TPSS predicts that monoclinic Nb2W3C2N3 [Pm, #6] (+3% biaxial strain in the (010) plane, other dimensions held) has a computed E_g of 0.00 eV. GGA-PBEsol predicts that monoclinic Pb3ZrTi2O9 [Cm, #8] (+1% biaxial strain in the (001) plane) (remark: doubtful) has an electron effective mass of 0.89 m_e. GGA-PBEsol gives orthorhombic ordered Zr0.5Ti0.5Si [Pmmm, #47] (at 4 GPa) a longest Zr bond length in the first coordination shell of 2.875 angstrom and a relative volume variation of -2.835 %. PBE0@PBE gives Ca4Bi2O [I4/mmm] (+3% uniaxial strain along [001], other dimensions held) a computed direct gap E_g,dir of 2.623 eV. GW (G0W0 from PBE) predicts that orthorhombic ordered Ge0.375Si0.625 [Cmm2, #35] (at 2 GPa) has a computed direct gap E_g,dir of 0.781 eV. r²SCAN gives orthorhombic ordered Cd0.75Zn0.25Te0.5Se0.5 [Amm2, #38] (-1.2% uniaxial strain along [001]) a volume per atom of 30.2 Å³/atom. PET-OMat-S (machine-learned potential) predicts that orthorhombic Ni2VSi [Pmm2, #25] has a frequency of the lowest Γ-point optical mode (negative values denote imaginary frequencies) of 136.0 cm^-1. HSE06@PBE predicts that orthorhombic ordered CsGeCl2.5Br0.5 [Cmmm, #65] has a computed direct gap E_g,dir of 1.116 eV.